First-principles data

1. Ti<sub>2</sub>MoZn (space group Fm-3m): r2SCAN PDOS(E<sub>F</sub>) of titanium 3d orbitals per eV per atom of Ti 1.18, PDOS(E<sub>F</sub>) of molybdenum 4d orbitals per eV per atom of Mo 0.55, PDOS(E<sub>F</sub>) of zinc 3d orbitals per eV per atom of Zn 0.031